Ga4Rh5Ti (P4/mmm) by hybrid DFT (HSE06) → density of states within about 0.2 eV of the Fermi level 0.217 states/eV per atom
(11-20) Cu2LaSrAs2 surface (P-3m1), d_slab = 4.2 Å by r2SCAN+SOC → density of states within about 0.2 eV of the Fermi level 0.803 states/eV per atom
(110) MoW2Nb surface (F-43m), d_slab = 11.2 Å by WC (remark: doubtful) → density of states within about 0.2 eV of the Fermi level 0.676 states/eV per atom
(110) SnNiMn surface (F-43m), d_slab = 6.1 Å by r2SCAN+rVV10 → density of states within about 0.2 eV of the Fermi level 0.487 states/eV per atom, largest spin moment on one atom 4.155 μB
ScZrRuFe (F-43m), (110) surface, 4.5 Å film by DFT (r2SCAN) → density of states within about 0.2 eV of the Fermi level 1.157 states/eV per atom, spin polarisation near the Fermi level -44.08 %, largest spin moment on one atom 2.583 μB
(110) PtTa surface (Cmcm), d_slab = 5.4 Å by DFT (PBEsol) → density of states within about 0.2 eV of the Fermi level 1.038 states/eV per atom
(001) Ag8Rh surface (I4/mmm), d_slab = 4.1 Å by N12 (remark: doubtful) → density of states within about 0.2 eV of the Fermi level 0.550 states/eV per atom
orthorhombic CoSe2 (Pnnm) by DFT (r2SCAN) → density of states within about 0.2 eV of the Fermi level 0.871 states/eV per atom